Simulation summary

compound; symmetry; method; N(EF) with SOC [per eV per atom]
YAu4Bi; F-43m; r2SCAN; 0.18
PdIrO4; No. 10; r2SCAN; 0.23